Simulation summary

One N2 molecule in amorphous phase of Na2Si2O5 (at one cell's bottleneck, centred 0.74 Å from the nearest atom of the undisturbed glass, closest contact N to Na 2.34 Å) was studied in r2SCAN+rVV10 (remark: not checked against measurements; a learned potential made the glass; bonds of the glass change; what the saddle joins is unconfirmed; the barrier is only a lower bound for its path; one of the path's saddles is unconfirmed, so the barrier may be too low; a lower path may be missing), where its permeation activation energy EP (maximum along the most favorable pathway through the glass, measured from the free gas) equals 1.13 eV, its activation energy for diffusion, from the most stable site to the top of the easiest path through the glass equals 1.23 eV and its ZPVE contribution to the permeation energy barrier equals 0.05 eV. Within harmonic transition-state theory on rev-vdW-DF2, the reaction SiH3Br* → SiH2Br* + H* on Si/Ti-terminated C54-TiSi2(131) (axes a < b < c) (remark: this method missed its lab check on barriers; it probably has a faster way to split) is found to have a log10 kf(200 °C) in s⁻¹ of 13.0, a log10 kf(300 °C) in s⁻¹ of 13.1, a log10 kf(400 °C) in s⁻¹ of 13.1, a log10 of the reverse rate constant in s⁻¹ at 300 °C, per site at unit coverages of 10.0 and a log10 of the reactive sticking probability at 300 °C of 0.0. the [MoO2(C3H2O4)(C3H3O4)(H2O)]⁻ anion in water (distorted octahedral, singlet, ligand bound by 3 carboxyl O, protonated at carboxyl O; ligand, in any protonation state: malonate) was studied in B3LYP-D4/C-PCM with no outer waters, where its O–H bond length for the most positively charged H equals 0.970 angstrom, its zero-point energy equals 398.4 kJ/mol and its co-ordination number of the molybdenum centre equals 6. Within HSE06, the complex formed by a vacant nitrogen site and aluminum-site hafnium (VN–HfAl) in 2H-AlN (in its lowest form at each charge) (remark: not checked against measurements) is found to have a relaxation volume of the defect with charge 0 of 5.8 Å³, a formation energy sensitivity to equibiaxial tensile strain in the (001) plane for the defect with charge 0, ∂E_form/∂ε of -145 meV/%, a lowest slope of formation energy vs. tensile strain among defect orientations, uniaxial stress along [100], charge 0 of -90 meV/% and a rate of change of the formation energy with uniaxial-stress tensile strain along [100], q = 0, highest value over orientations of -32 meV/%. Within PBEsol on r2SCAN geometries, interstitial Ru in amorphous TeO2 (Fermi level at mid-gap) (remark: not checked against measurements; a learned potential made the glass) is found to have an equilibrium charge state of 1 e. A Zn atom (in a molecule with no bond to the surface; bonded to 2 C) of intact adsorbed ZnEt2 on SiO2(101) (α-cristobalite, OSiMe3: 2.4 nm⁻², OH: 2.4 nm⁻²) (coverage 0.61 per nm²) was studied in r2SCAN ΔSCF on r2SCAN+rVV10 geometries (remark: its lab check passed, but had no case like this; one of several forms of this termination; its calibration, in a metal, may not carry over), where its Zn 2p3/2 core ionization energy (relative to the vacuum level of the surface with no adsorbate, calibrated using one experimental peak) equals 1026.78 eV. Within optB88-vdW//rev-vdW-DF2, PtOCp adsorbed on Pt(111) (remark: the same calculation in rev-vdW-DF2 missed its lab check; an adsorbate's ring lies on the surface, and has nearly left its metal) is found to have an E_f (vs. Pt(s), CH4(g), H2O(g), H2(g)) of 6.44 eV. Within DLPNO-CCSD(T)/CBS//B3LYP-D4 plus ωB97M-V/SMD solvation, Si-H scission by F⁻ (aq., SiH(SiH3)2-H cluster for Si) (no further explicit waters, etchant at 1 mol/L, associative path) (remark: this method missed its lab check; the change with temperature is unreliable; rough, as its top isn't a saddle; with so few waters the barrier may be far off) is found to have a base-10 logarithm of the per-bond Eyring rate in s⁻¹ at 80 °C and an etchant concentration of 1 mol L⁻¹ of 0.2.